Q: What does r2SCAN+rVV10 give for adsorbed SbCl3 on hydroxylated alpha-Al2O3(0001), 15.3 bridging OH/nm² (molecular adsorption, coverage 0.73 nm⁻²) (remark: not checked against measurements)?
A: The adsorption energy, defined as E(adsorbate/surface) − E(surface) − E(free adsorbate) is -0.96 eV.

Q: What does harmonic transition-state theory on r2SCAN+rVV10//rev-vdW-DF2 give for Al(C2H5)3Br_ads → Al(C2H5)3_ads + Br_ads on aluminum-terminated Al3Ti(110) (remark: the same calculation in rev-vdW-DF2 missed its lab check on barriers; a reactant or product has no intact minimum)?
A: The 200 °C forward rate constant, log10(k/s⁻¹) is 8.5, the 300 °C forward rate constant, log10(k/s⁻¹) is 9.3 and the 400 °C forward rate constant, log10(k/s⁻¹) is 9.9.

Task: estimate the HISS result for a stack of SiO2 on Si(111) (interface 1) (remark: one small model of the interface; the same calculation in HSE06 missed its lab check).
Answer: valence band offset, E_VBM(Si) − E_VBM(a-SiO2) 4.00 eV and conduction band offset, E_C(a-SiO2) − E_C(Si) 3.14 eV

Q: What does DFT (r2SCAN) give for an H at an O vacancy site in amorphous In Zn oxide with In and Zn in the atomic ratio 2:1 (charge state +1, H–Zn bond 1.62 Å, H–In bonds 2.13 and 2.23 Å, shortest H–O distance 2.49 Å) (remark: a learned potential made the glass; this method's wavenumbers just missed their lab check)?
A: The highest harmonic vibrational frequency of H is 1624 cm-1 and the Q_B(H) is -0.48 e.

Task: estimate the r2SCAN on r2SCAN+rVV10 geometries result for one He atom in SiO2 in a low-density amorphous state (single-cell bottleneck, center-to-nearest-atom distance 3.31 Å in the pristine glass, closest approach 3.30 Å between He and O) (remark: not checked against measurements; the glass is a bond-switching model; the top is approximate, as no saddle converged).
Answer: permeation barrier (highest point on the lowest-barrier path through the glass, relative to the free gas) 0.00 eV and diffusion activation energy E_D (maximum along the most favourable pathway through the glass, measured from the most stable site) 0.00 eV

Q: What does DFT (r2SCAN) give for Ag at the Ti position in rutile TiO2 [No. 136] (spin-polarized, total moment 1 μB at charge state -2 and 0 μB at charge state -3) (remark: depends on the cell's size; this method missed its lab check)?
A: The E(2-/3-) - E_VBM is 1.15 eV and the E_CBM - E(2-/3-) is 1.07 eV.

Task: estimate the LAK on r2SCAN geometries result for an In atom (bonded to 6 O at 2.07 to 2.51 Å) in amorphous In-Ga-Zn oxide (In:Ga:Zn = 3:1:1) (defect-free, quenched sample 1) (remark: such values missed their lab check, which had only other elements; a learned potential made the glass).
Answer: ¹¹⁵In nuclear quadrupole coupling constant (C_Q) -299 MHz

Task: estimate the harmonic transition-state theory on r2SCAN+rVV10//rev-vdW-DF2 result for surface decomposition of SiCl3OCH(CH3)2* to SiCl2OCH(CH3)2* + Cl* on the Si termination of TiSi2(111) in the C54 phase (remark: the same calculation in rev-vdW-DF2 missed its lab check on barriers).
Answer: 200 °C forward rate constant, log10(k/s⁻¹) 3.8, 300 °C forward rate constant, log10(k/s⁻¹) 5.3, 400 °C forward rate constant, log10(k/s⁻¹) 6.4, log10 of the reverse rate constant in s⁻¹ at 300 °C, per site at unit coverages -0.4 and log10 γ at 300 °C, γ = reaction probability per gas-surface collision -7.4

Task: estimate the B3LYP-D4/C-PCM result for the first intermediate in the aqueous cleavage of the Si-Si bond of Si(OH)-Si at a corner of a ten-atom cage cut from silicon and capped with H, as on a (111) face (a cluster model of silicon) by water (3 further explicit waters, in pure water, associative path; at this point: adduct).
Answer: Si–Si distance to the leaving group 2.860 Å

Task: estimate the DFT (r2SCAN) result for La2O3 [No. 164] (A-type structure, in shear on (0001) along [-12-10], other stresses relaxed) (remark: the structure may change to another form before the highest stress; the indices depend on the axes' setting, which may be turned 180° about c from the usual one).
Answer: volume strain ε_V under 24.5% applied shear strain 7.5 %, volume strain ε_V under 28% applied shear strain 8.4 %, volume strain ε_V under 31.5% applied shear strain 9.2 %, volume strain ε_V under 35% applied shear strain 9.7 %, volume strain ε_V under 38.5% applied shear strain 10.1 % and volume strain ε_V under 42% applied shear strain 10.4 %

Task: estimate the RPBE//r2SCAN+rVV10 result for the reaction Ga* + 3 F* + CH4(g) → Ga vacancy + GaF2(CH3)(g) + HF(g) at a top Ga atom (originally bonded to 5 F) on non-crystalline GaF3 (simulation cell with a 1.39 nm² cross-section parallel to the surface) (remark: r2SCAN+rVV10 missed its lab check on which materials etch; one site of one small amorphous model).
Answer: overall ΔE per removed atom 2.18 eV

Q: What does PBE0-D3(BJ)//ωB97X-D3(BJ) give for gaseous WCl(OH) (name: chloro(hydroxo)tungsten) (remark: not checked against measurements; a ground state's spin is unsure)?
A: The IE_v is 7.36 eV, the AIE is 7.30 eV, the electron affinity at the fixed neutral geometry is 0.70 eV and the adiabatic electron affinity EA_ad is 1.23 eV.

Q: What does DLPNO-CCSD(T)/CBS//B3LYP-D4 plus ωB97M-V/SMD solvation with no outer waters give for the aqueous equilibrium [Au(H2O)4]³⁺ + C2H4NO2⁻ ⇌ [Au(C2H5NO2)(OH)(H2O)2]²⁺ + H2O (ligand, in any protonation state: glycinate) (remark: the same calculation in ωB97M-V/SMD missed its lab check; the method's mean absolute error on like measurements is 9.5 log units)?
A: The log K for binding at 25 °C is 47.0.

Q: What does DFT (r2SCAN) give for RbCu4S3 [P4/mmm] (r2SCAN structure)?
A: The average carrier speed at the Fermi level is 2.76 ×10⁵ m/s.

Task: estimate the r2SCAN+rVV10 result for initially unmodified, bare monoclinic HfO2(-111) in which 1.5 O per square nanometre have each given way to 2 Br (simulation cell with a 1.31 nm² cross-section parallel to the surface).
Answer: vacuum level shift relative to the unmodified surface, referenced to the electrostatic potential deep in the slab 0.69 eV

Task: estimate the HSE06//r2SCAN+rVV10 result for the removal of one surface atom as SiCl(g) on Si(110), with one H on each top Si atom, after replacing 9.6 H per nm² by Cl (1.25 nm² cell) (remark: not checked against measurements; an upper bound).
Answer: E_removal (easiest site found, any ligands from the surface) 4.54 eV

Q: What does DFT (r2SCAN) give for an O atom (bonded to 1 In and 2 Ga; 2.91 Å from the defect) at an O vacancy (charge 0; the missing O was bonded to 2 In and 1 Ga; nearest metals Ga at 1.5 Å, In at 1.8 Å, In at 2.5 Å, Ga at 3.4 Å and Zn at 3.5 Å) in a-In–Ga–Zn–O with cation ratio In:Ga:Zn = 3:1:2 (remark: such values missed their lab check; a learned potential made the glass)?
A: The C_Q (e²qQ/h) of ¹⁷O is 4.89 MHz and the quadrupolar asymmetry parameter η_Q is 0.21.

Task: estimate the HSE06 on r2SCAN geometries result for a Zn atom (neighbours O at 1.90, 1.98 and 2.15 Å; H at 1.62 Å; nearest metal Ga at 2.63 Å; 1.62 Å from the defect) at an O vacancy holding one H (charge -1; as H on metal; the missing O was bonded to 2 In, 1 Ga and 1 Zn; nearest metals In at 2.1 Å, Zn at 2.1 Å, Ga at 2.1 Å, In at 2.2 Å and Zn at 3.3 Å) in amorphous In-Ga-Zn oxide (In:Ga:Zn = 2:1:3) (remark: such values missed their lab check; a learned potential made the glass; metals trap two of the electrons, and in HSE06 such forms are almost never as stable as charge +1; includes a lasting rearrangement of the glass).
Answer: nuclear quadrupole coupling constant C_Q of ⁶⁷Zn 27.3 MHz and quadrupolar asymmetry parameter η_Q 0.52

Task: estimate the harmonic transition-state theory on RPBE//rev-vdW-DF2 result for the reaction CH3C(CH3)NCCH* → CH3C(CH3)N* + CHC* on Co/Si-terminated CoSi(100) (remark: the barrier may be too low, as DFT didn't follow the whole path).
Answer: 200 °C forward rate constant, log10(k/s⁻¹) 2.8, 300 °C forward rate constant, log10(k/s⁻¹) 4.5, 400 °C forward rate constant, log10(k/s⁻¹) 5.7, log10 of the reverse rate constant in s⁻¹ at 300 °C, per site at unit coverages -1.0 and log10 γ at 300 °C, γ = reaction probability per gas-surface collision -3.8

Q: What does HSE06 ΔSCF give for a Zn atom (bonded to 4 O at 1.90 to 2.16 Å and 1 Zn at 2.69 Å; 4.4 Å from the defect's centre; 4.4 Å into the amorphous InGaZn4O7 from the interface) at C on O's site with added H (charge +4; spin moment 1 μB; 1.6 Å into the amorphous InGaZn4O7 from the interface) in a stack of amorphous Al2O3 on amorphous InGaZn4O7 (remark: atoms' shifts narrowly missed their lab check; one small model of the interface; the mean of any spin-split line; includes a wider rearrangement of the stack; a lower structure may be missing)?
A: The defect-induced shift in the Zn 2p binding energy of the same atom is 1.38 eV.

Task: estimate the DFT-PBEsol result for the ledge along [1-210] characteristic of vicinal planes tilted towards (10-10) from the (10-11) face of Ru [No. 194] (monolayer-high step on the unreconstructed (40-43) vicinal surface, 18.2 Å wide terraces with closely spaced top two planes, PBEsol minimum-energy edge termination with 8-fold coordinated Ru as its least coordinated atom) (remark: such dipoles came out smaller than the few measured ones).
Answer: step-edge dipole p_step per unit cell along the step (positive if the work function drops) 0.060 D

Q: What does r2SCAN+rVV10 give for the reaction HfCp(NMe2)3 → Hf(C5H5)(NMe2)2* + NMe2* (HfCp(NMe2)3 = (cyclopentadienyl)tris(dimethylamido)hafnium) at a full inhibitor layer of butanethiol (bound by BuSH → C4H9* + S* + ½ H2; 2.7 per nm²) on clean tungsten (110) surface (cell footprint 1.48 nm²) (remark: an unconfirmed saddle; the inhibitors move aside, over an unknown barrier)?
A: The q_Bader of the reacting W atom at the transition state is 0.49 e, the q_Bader of the reacting Hf atom at the transition state is 2.28 e and the q_Bader of the reacting N atom at the transition state is -1.17 e.

Q: What does r2SCAN+rVV10 give for the reaction GeH2(g) → GeH2* (addition to dangling bonds; the Ge atom bridges the two sites) at two bonded surface atoms (bare Ge and bare Ge) on H-covered Si(110) surface, apart from the reacting sites (cell cross-section 1.25 nm² parallel to the surface)?
A: The zero-point energy correction to the reaction energy from the separated reactants to the product is 0.15 eV.

Task: estimate the HSE06 (partly with r2SCAN force constants) + T-matrix and Boltzmann transport result for H at the As position in cubic BAs (charge q = 0, with off-site relaxation of H, n_def = 1×10²⁰ cm⁻³) (remark: the same calculation in r2SCAN missed its lab check; from a small supercell, whose images affect the defect strongly).
Answer: 300 K lattice thermal conductivity with phonon MFPs boundary-limited to 20 nm 16.1 W/m-K, 300 K lattice thermal conductivity with phonon MFPs boundary-limited to 100 nm 33.9 W/m-K and 300 K lattice thermal conductivity with phonon MFPs boundary-limited to 1000 nm 54.8 W/m-K

Q: What does r2SCAN on PBEsol geometries give for random substitution of iridium by aluminum in Ir [No. 225] (12.0 defects per 100 lattice sites)?
A: The rough proportion of the projected density of states (PDOS) at the Fermi energy due to iridium is 100 % and the rough proportion of the projected density of states (PDOS) at the Fermi energy due to aluminum is 0.0 %.

Task: estimate the r2SCAN+rVV10 result for the reaction Ru(PhEt)(Et-chd) → Ru(PhEt)* + Et-chd* (Ru(PhEt)(Et-chd) = (1-ethyl-1,4-cyclohexadiene)(ethylbenzene)ruthenium) at a full inhibitor layer of aniline (bound by aniline → C6H6N* + ½ H2; 4.5 per nm²), less one molecule per cell, on clean TiN(100) (cell footprint 1.78 nm²) (remark: not checked against measurements; a higher saddle may lie on the way; from a constrained structure, not a true saddle; its electronic state is in doubt).
Answer: barrier height measured from the adsorbed state 2.57 eV

Task: estimate the ωB97X-D3(BJ) result for gaseous Cr(acac) (name: (acetylacetonato)chromium).
Answer: ZPE 3.063 eV

Q: What does RPBE//r2SCAN+rVV10 give for the reaction O-H* + BCl3 → O-BCl2* + HCl (first ligand exchange) on Ge(100)-(2×1):OH,H with one OH and one H per dimer and the OH groups aligned along one side of the row (cell cross-section 1.28 nm² parallel to the surface) (remark: r2SCAN+rVV10 missed its lab check on barriers)?
A: The ΔE‡ (from the adsorbed state) is 0.96 eV, the transition-state energy relative to the separated reactants is 0.71 eV and the energy barrier of the reverse surface reaction, from adsorbed products is 0.63 eV.

Task: estimate the r2SCAN molecular dynamics result for a knocked-on carbon atom in SiC [No. 216] (PKA coordinated by 4 Si, 184-atom supercell, 0 K, recoil about 3° off [100] and 52° from the direction to a bonded neighbor, impact parameter 0.2 Å with the C atom 4.3 Å ahead, single trajectory, PKA energy 18.8 eV).
Answer: potential energy relative to the perfect crystal at 2.59 fs 2.27 eV, potential energy relative to the perfect crystal at 3.24 fs 3.34 eV, potential energy relative to the perfect crystal at 5.26 fs 6.67 eV, potential energy relative to the perfect crystal at 7.49 fs 9.22 eV, potential energy relative to the perfect crystal at 10.99 fs 10.54 eV and potential energy relative to the perfect crystal at 16.26 fs 12.17 eV

Task: estimate the LAK on r2SCAN geometries result for a Zn atom (bonded to 4 O at 1.89 to 1.98 Å) in a-In–Ga–Zn–O with cation ratio In:Ga:Zn = 10:1:1 (non-defective cell, melt-quench realization 3) (remark: such values missed their lab check; a learned potential made the glass).
Answer: nuclear quadrupole coupling constant C_Q of ⁶⁷Zn -16.1 MHz

Q: What does DFT (r2SCAN) give for an O atom (bonded to 2 Ga and 1 Zn; 2.63 Å from the defect) at interstitial H (charge +1; as a hydroxyl; nearest metals Ga at 2.3 Å, Zn at 2.5 Å, Zn at 2.6 Å, Ga at 2.6 Å and Zn at 2.8 Å) in amorphous InGaZnO4 quenched at 270 K/ps (remark: not checked against measurements; a learned potential made the glass; includes a lasting rearrangement of the glass; without the cell's charged background, about 0.2 eV higher per unit of positive charge; with the core hole its sign may differ)?
A: The O 1s binding energy shift in the initial-state approximation, relative to the O mean in the pristine film is 0.14 eV and the O 1s BE shift (initial state only, same atom, defective minus pristine) is 0.21 eV.

Q: What does PBEsol on rescaled r2SCAN geometries give for a free-standing (010) slab, 1.84 nm thick, of NiSi [No. 62] (11 monolayers) (remark: this method missed its lab check on elements' work functions)?
A: The Φ is 4.86 eV.